RaRh4Ge3 (P4/mmm) by r2SCAN meta-GGA → density 9.06 g/cm³, energy above competing phases 30 meV/atom, cohesive energy 4.97 eV/atom, states at Fermi level 0.34 per eV per atom
Li3AgCl4 (P-43m) by r2SCAN meta-GGA → density 2.55 g/cm³, energy above competing phases 19 meV/atom
Pb2TeO5 (C2/c) by r2SCAN meta-GGA → density 8.70 g/cm³, energy above competing phases -29 meV/atom, cohesive energy 4.02 eV/atom; vs lab value: density = 8.806 g/cm³ (ottoite, calculated from X-ray cell)
SbOCl (P4/nmm) by r2SCAN+D4 → density 5.37 g/cm³, energy above competing phases 44 meV/atom; vs lab value: SbOCl (P21/c): density = 4.31 g/cm³ (directly measured density)
YSeCl (Pmmn) by r2SCAN+rVV10 → density 3.94 g/cm³, energy above competing phases 7 meV/atom, cohesive energy 5.20 eV/atom
MgAl2Te4 (I-4) by r2SCAN+rVV10 → density 4.34 g/cm³, energy above competing phases -19 meV/atom, cohesive energy 3.45 eV/atom
ordered Mg0.25Cd0.75Cl2 (R-3m) by r2SCAN+rVV10 → density 3.71 g/cm³
chalcopyrite lithium aluminum telluride by r2SCAN meta-GGA → density 3.98 g/cm³, energy above competing phases -57 meV/atom, cohesive energy 3.28 eV/atom
NdZnON (P63mc) by r2SCAN meta-GGA → density 5.50 g/cm³, energy above competing phases 170 meV/atom
CsScMo2O8 (P-3m1) by r2SCAN meta-GGA → density 3.46 g/cm³, energy above competing phases -27 meV/atom, cohesive energy 5.80 eV/atom
Pm2SnI2 (R-3m) by r2SCAN+rVV10 → density 5.92 g/cm³, energy above competing phases -45 meV/atom
ThPd2 (Cmcm) by r2SCAN meta-GGA → density 11.86 g/cm³, energy above competing phases 19 meV/atom, cohesive energy 5.61 eV/atom, states at Fermi level 0.30 per eV per atom
BaCu5S4 (Imm2) by r2SCAN meta-GGA → density 5.51 g/cm³, cohesive energy 3.98 eV/atom, states at Fermi level 0.358 per eV per atom
V3CrB4 (Amm2) by r2SCAN meta-GGA → density 5.87 g/cm³, energy above competing phases 2 meV/atom, cohesive energy 6.08 eV/atom, states at Fermi level 0.41 per eV per atom
ZrSnGe (P4/nmm) by r2SCAN+rVV10 → density 7.38 g/cm³, cohesive energy 4.94 eV/atom, states at Fermi level 0.568 per eV per atom
NaAlGe2O6 (P21) by r2SCAN meta-GGA → density 2.85 g/cm³, energy above competing phases 40 meV/atom, cohesive energy 5.16 eV/atom
pertechnetyl fluoride (Cmc21) by r2SCAN+rVV10 → density 3.67 g/cm³, energy above competing phases 13 meV/atom, cohesive energy 4.82 eV/atom
LiBiO2 (C2/c) by r2SCAN+rVV10 → density 7.01 g/cm³, energy above competing phases 66 meV/atom, cohesive energy 4.04 eV/atom
WMoZn2C (P3m1) by r2SCAN meta-GGA → density 10.54 g/cm³, cohesive energy 4.78 eV/atom, states at Fermi level 0.376 per eV per atom
Np2CoSb3 (P4mm) by r2SCAN meta-GGA → density 9.70 g/cm³, energy above competing phases 68 meV/atom, cohesive energy 4.12 eV/atom, states at Fermi level 0.55 per eV per atom
Ba2Zn2ClF7 (P21/m) by r2SCAN meta-GGA → density 5.02 g/cm³, energy above competing phases 0 meV/atom, cohesive energy 4.47 eV/atom
CeThN2BrCl (P4mm) by r2SCAN meta-GGA → density 7.13 g/cm³, cohesive energy 5.87 eV/atom
LaRhGe (P4/nmm) by r2SCAN meta-GGA → density 7.90 g/cm³, energy above competing phases 56 meV/atom, cohesive energy 5.34 eV/atom, states at Fermi level 0.50 per eV per atom
RbK3S4 (C2) by r2SCAN+rVV10 → density 2.15 g/cm³, cohesive energy 3.08 eV/atom
HoIrSi3 (I4mm) by r2SCAN meta-GGA → density 8.68 g/cm³, states at Fermi level 0.25 per eV per atom
WGe2 (I4/mmm) by r2SCAN+rVV10 → density 12.20 g/cm³, energy above competing phases 87 meV/atom, cohesive energy 5.42 eV/atom, states at Fermi level 0.19 per eV per atom; vs lab value: density = 12.1 g/cm³ (MoSi2 type, X-ray density, Ge-rich limit of homogeneity range, X-ray powder diffraction)
NaBaSrPt (P3m1) by r2SCAN+rVV10 → density 4.37 g/cm³, energy above competing phases 43 meV/atom, cohesive energy 3.31 eV/atom, states at Fermi level 0.61 per eV per atom
BaIr2 (Fd-3m) by DFT (PBE) → density 14.01 g/cm³, energy above competing phases -26 meV/atom, cohesive energy 5.58 eV/atom, states at Fermi level 1.39 per eV per atom
Sr4NTe2F (P4mm) by r2SCAN+rVV10 → density 4.78 g/cm³, energy above competing phases 74 meV/atom, cohesive energy 4.34 eV/atom
CuPt2S4 (Fd-3m) by r2SCAN meta-GGA → density 7.82 g/cm³, energy above competing phases 43 meV/atom, cohesive energy 4.26 eV/atom, states at Fermi level 0.52 per eV per atom
Cr3Ge (Pm-3n) by DFT (PBEsol) → density 8.18 g/cm³, states at Fermi level 0.75 per eV per atom; vs lab value: density = 7.68 g/cm³ (cubic)
ordered Zr0.5Ti0.5N (R-3m) by r2SCAN meta-GGA → density 6.43 g/cm³, energy above competing phases 52 meV/atom, cohesive energy 6.88 eV/atom, states at Fermi level 0.39 per eV per atom